Simulation summary

SiOCH, modeled as methylated amorphous SiO₂ with 2.8 Si-CH₃ and 1.4 OH per nm², reaction OH* + EtSH → SEt* + H2O (EtSH = ethanethiol), 1.45 nm² supercell; optB88-vdW//r²SCAN+rVV10 (remark: r2SCAN+rVV10 missed its lab check on barriers; one patch of a glass that a learned potential made; the slab may have a lower form); activation barrier (from the adsorbed state): 1.73 eV; transition-state energy (relative to the separated reactants): 0.95 eV
Ge(001)-(2×1):Cl surface, apart from the reacting sites, reaction SiH4(g) → SiH3* + H* (dissociative adsorption) at the two atoms of one dimer (bare Ge and bare Ge), 2.56 nm² surface cell; HSE06-D3(BJ)//r²SCAN+rVV10 (remark: r2SCAN+rVV10 missed its lab check on barriers; the adsorbed state is at another site); activation barrier (from the adsorbed state): 0.80 eV; overall barrier (largest rise from any state to a later one): 0.80 eV
bare tungsten(110), reaction imidazole → N2C3H3* + H* (by N-H scission), 1.13 nm² supercell; r²SCAN+rVV10 (remark: this method missed its lab check on barriers); activation barrier (from the adsorbed state): 1.06 eV; transition-state energy (relative to the separated reactants): -1.78 eV
Si(001)-(2×1):H surface, apart from the reacting sites, reaction SiH2Cl2(g) → SiH2Cl* + Cl* (dissociative adsorption; SiH2Cl goes to the Si atom and Cl to the Ge atom) at neighbouring atoms of two dimers in one row (bare Si and bare Ge), 2.36 nm² surface cell; rev-vdW-DF2//r²SCAN+rVV10 (remark: r2SCAN+rVV10 missed its lab check on barriers); activation barrier (from the adsorbed state): 0.05 eV; transition-state energy (relative to the separated reactants): -0.35 eV; reverse barrier: 1.57 eV; overall barrier (largest rise from any state to a later one): 0.05 eV
Si(100)-(2×1):F with one F on each dimer atom, etch step (*Ge)SiF3 + HF(g) → *GeH + SiF4(g) (HF breaking the last Si-Ge back bond; once the site has reacted with 2 F2; Ge in place of two of the site's Si neighbours), 1.18 nm² surface cell; HSE06-D3(BJ)//r²SCAN+rVV10 (remark: r2SCAN+rVV10 missed its lab check on barriers; a barrierless path may exist; a higher saddle may lie on the way; a lower path may exist; other bonds change too; the saddle covers only a later part of the step); activation barrier (from the start of the path): 1.35 eV; transition-state energy (relative to the separated reactants): 0.56 eV
BPSG dielectric containing three boron and two phosphorus atoms per 14 silicon atoms (represented by Si₂₈B₆P₄O₇₅), reaction B-O + HF → B-F + H-O of one molecule with one B-O bond, via the lowest-energy TS located among the bonds studied; r²SCAN on r²SCAN+rVV10 geometries (remark: barely checked against measurements; the glass is a bond-switching model; probably about 0.2 eV too low, to judge by coupled cluster on molecules; the molecule may have easier ways to react; the attacked bond doesn't fully break); activation barrier (from the molecule's lowest state beside the bond): 1.00 eV
amorphous InGaZnO4 with 6.9 OH per nm², reaction SiMe3(NMe2) → SiMe3* + NMe2* (SiMe3(NMe2) = (dimethylamino)trimethylsilane), 1.16 nm² cell; r²SCAN+rVV10 (remark: this method missed its lab check on barriers; a lower path may exist; one patch of a glass that a learned potential made; the slab has a lower form); activation barrier (from the adsorbed state): 0.78 eV; transition-state energy (relative to the separated reactants): -0.24 eV
amorphous TiO₂ film surface with an areal OH density of 4.1/nm², reaction MoOCl4 → MoOCl3* + Cl*, 1.46 nm² supercell; r²SCAN+rVV10 (remark: this method missed its lab check on barriers; a lower path may exist; one patch of a glass that a learned potential made); activation barrier (from the adsorbed state): 0.54 eV; transition-state energy (relative to the separated reactants): -0.70 eV
amorphous La₂Si₂O₇ network, reaction Si-O + H2O → Si-OH + H-O of one molecule with one Si-O bond, for one 1.59 Å Si–O bond chosen for a low-energy transition state, attacked Si bonded to 4 O, leaving O bonded to 1 Si and 2 La at 105° and 141° to that bond; rev-vdW-DF2 on r²SCAN+rVV10 geometries (remark: barely checked against measurements; a learned potential made the glass; other bonds change too; probably about 0.2 eV too low, to judge by coupled cluster on molecules; the search is unsure in glasses with a metal; includes the molecule's move from another atom, where it may react more easily; the attacked bond doesn't fully break; a higher saddle may lie on the way); activation barrier (from the molecule's lowest state beside the bond): 0.72 eV
Ir(111), with a quarter layer of O in fcc hollows (2×2), reaction RuCp2 → C10H9Ru* + H* (dissociative adsorption), 1.02 nm² cell; rev-vdW-DF2//r²SCAN+rVV10 (remark: r2SCAN+rVV10 missed its lab check on barriers; a higher saddle may lie on the way; the saddle covers only a later part of the step); activation barrier (from the start of the path): 0.01 eV; transition-state energy (relative to the separated reactants): -0.98 eV; reverse barrier: 0.05 eV; overall barrier (largest rise from any state to a later one): 0.01 eV
amorphous Al₂O₃ film surface with an areal OH density of 7.2/nm², reaction C4H11Si* + H* → C4H10 + H2Si* at a full inhibitor layer of butylsilane (bound by SiH3(nBu) + H* → SiC4H11* + H2; 2.7 per nm²), 1.11 nm² supercell; ωB97M-V//r²SCAN+rVV10 (remark: r2SCAN+rVV10 missed its lab check on layers' densities and losses; one patch of a glass that a learned potential made; the slab has a lower form); activation barrier: 1.93 eV; reaction energy (to the adsorbed products): -0.52 eV; reaction energy (to the separated products): 0.19 eV; desorption energy of the gaseous product: 0.71 eV
β-Si3N4(0001) with 6.0 NH2 and 6.0 NH per nm², reaction N-H* + SiH2(NHtBu)2 → N-SiH2(NHtBu)* + tBuNH2 (first ligand exchange), 1.50 nm² cell; HSE06-D3(BJ)//r²SCAN+rVV10 (remark: r2SCAN+rVV10 missed its lab check on barriers); activation barrier (from the adsorbed state): 1.41 eV; transition-state energy (relative to the separated reactants): 0.66 eV; reverse barrier (from the adsorbed products): 1.75 eV; overall barrier (largest rise from any state to a later one, desorption included): 1.41 eV
bare TiN(100) surface, reaction C5H4N* + H2O → pyridine + OH* at a full inhibitor layer of pyridine (bound by pyridine → C5H4N* + ½ H2; 4.5 per nm²), 1.78 nm² supercell; optB88-vdW//r²SCAN+rVV10 (remark: r2SCAN+rVV10 missed its lab check on layers' densities and losses); activation barrier (from the adsorbed state): 0.26 eV; transition-state energy (relative to the separated reactants): -0.63 eV; reaction energy (from the separated reactants to the adsorbed products): -1.72 eV; reaction energy (from the separated reactants to the separated products): -0.46 eV; desorption energy of the gaseous product: 1.26 eV
bare copper(111), reaction HfCp(OMe)3 → Hf(OMe)3* + C5H5* (HfCp(OMe)3 = (cyclopentadienyl)trimethoxohafnium), 0.88 nm² supercell; rev-vdW-DF2//r²SCAN+rVV10 (remark: r2SCAN+rVV10 missed its lab check on barriers; crowded by its periodic images); activation barrier (from the adsorbed state): 0.79 eV; transition-state energy (relative to the separated reactants): -0.03 eV
(100) HfF₄ surface, ligand transfer F* + BCl3 → Cl* + BFCl2, which hands Cl to a top Hf atom (originally bonded to 6 F), 1.52 nm² surface cell; rev-vdW-DF2//r²SCAN+rVV10 (remark: r2SCAN+rVV10 missed its lab check on barriers); activation barrier (from the adsorbed state): 0.25 eV; transition-state energy (relative to the separated reactants): -0.13 eV; reverse barrier (from the adsorbed products): 0.22 eV; overall barrier (largest rise from any state to a later one, desorption included): 0.25 eV
bare molybdenum(110), reaction Mo(NMe2)4 → C8H23MoN4* + H* (by C-H scission; Mo(NMe2)4 = tetrakis(dimethylamido)molybdenum) at a full inhibitor layer of aniline (bound by aniline → C6H6N* + ½ H2; 2.6 per nm²), less one molecule per cell,, 1.54 nm² supercell; r²SCAN+rVV10 (remark: not checked against measurements; its electronic state is in doubt); activation barrier (from the adsorbed state): 0.61 eV